Simulation summary

a free-standing (100) film of 8 cation layers cut from tetragonal (P42/nmc) ZrO2, indexed on a 3.6 × 3.6 × 5.2 Å cell, with 1 × (O replaced by 2 F) on each face per 37 Å² cell by PBEsol on r2SCAN+rVV10 geometries (remark: not checked against measurements; it may have no barrier to the lower form; rough, as the bare film leaves this phase; only metastable) -> energy change from the bare film (per O replaced by 2 F, taking up HF and giving off H2O, negative if favorable) -2.080 eV
vacuum-separated Hf0.5Zr0.5O2 (001) slab containing 4 cation planes and constructed from the non-centrosymmetric orthorhombic structure (space group Pca2_1), polar axis c, Hf and Zr in alternate planes, with 1 × (OH⁻ added on the positive face and H⁺ added on the negative face) per 26 Å² cell by r2SCAN on r2SCAN+rVV10 geometries (remark: not checked against measurements; rough, as the bare film leaves this phase) -> energy change from the bare film (per pair of charges put on the faces, taking up H2O, negative if favorable) -0.802 eV
vacuum-separated HfO2 (001) slab containing 12 cation planes and constructed from the non-centrosymmetric orthorhombic structure (space group Pca2_1), polar axis c, with 2 H2O taken up on each face and 1 × (H⁺ taken off on the positive face and H⁺ added on the negative face) per 26 Å² cell by PBEsol on r2SCAN+rVV10 geometries (remark: not checked against measurements; rough, as the bare film leaves this phase) -> energy change from the bare film (per cell, taking up H2O, negative if favorable) -6.389 eV